Calculated properties

Calculations on monoclinic C8H12CuN6O8 (space group #14) with r2SCAN+rVV10 yield a convex hull distance ΔE_hull of 413 meV/atom, a cohesive energy per atom of 4.46 eV per atom and a mass per unit volume of 1.98 g/cm³.
With DFT (r2SCAN), we obtain for trigonal NiCaIO6 (space group #149) an electron effective mass of 4.10 mₑ.
Calculations on CoV5O12 (space group P1) with r2SCAN+U yield a convex hull distance ΔE_hull of 43 meV/atom and a mass per unit volume of 3.49 g/cm³.
Calculations on monoclinic SnY6Te2Se3 (space group #12) with hybrid DFT (HSE06) yield a computed band gap with SOC of 0.00 eV.
With DFT (r2SCAN), we obtain for cubic ZrHf3C4 (space group #221) a reflectance at 450 nm of 39 %, a reflectance at 550 nm of 43 %, a reflectance at 633 nm of 46 % and a reflectance at 650 nm of 46 %.
Calculations on tetragonal CH3NdO7S (space group #78) with r2SCAN+rVV10 yield an ab-plane effective electron mass of 33 mₑ and an effective electron mass in the c direction of 2.5 mₑ.
Calculations on monoclinic BiTlCl4 (space group #15) with r2SCAN+rVV10 yield a convex hull distance ΔE_hull of 64 meV/atom, a cohesive energy per atom of 2.89 eV per atom, a mass per unit volume of 4.73 g/cm³ and a ΔEf with SOC of -1.094 eV per atom.
Calculations on tetragonal BiBa4P2 (space group #122) with r2SCAN+rVV10 yield a zz component of the Ba electric-field-gradient tensor in its principal axis system of -7.21 ×10²¹ V/m², an electric field gradient asymmetry η at the barium nucleus of 0.73, a magnitude of the Ba quadrupole coupling constant of 41.1 MHz, a highest zero-field quadrupole resonance frequency of the Ba nuclei of 22.3 MHz, a zz component of the Bi electric-field-gradient tensor in its principal axis system of 1.03 ×10²¹ V/m² and an electric field gradient asymmetry η at the bismuth nucleus of 0.00.
With hybrid DFT (HSE06), we obtain for LiO2 (space group P21/c) a conduction-band effective mass along the lightest axis of 1.8 mₑ, a me* (heaviest direction) of 4.2 mₑ, a density-of-states mass of conduction electrons of 2.6 mₑ, a conduction-band effective DOS at 300 K of 1e+20 cm⁻³, a hole eff. mass of 4.3 mₑ and a smallest eigenvalue of the hole effective mass tensor of 3.1 mₑ.
With DFT (r2SCAN), we obtain for tetragonal Au3CuPd4 (space group #139) a product of resistivity and electron mean free path along the least favourable axis of 12.1 ×10⁻¹⁶ Ω m².
With r2SCAN+rVV10, we obtain for Li2Sn3Br8 (space group C2/m) a mean Bader atomic volume of lithium of 4.0 Å^3, a mean Bader atomic volume of tin of 23.5 Å^3 and a mean Bader atomic volume of bromine of 40.9 Å^3.
Calculations on tetragonal HgSrBr4 (space group #88) with r2SCAN+rVV10 yield a magnitude of the Br quadrupole coupling constant of 209 MHz and a highest zero-field quadrupole resonance frequency of the Br nuclei of 107 MHz.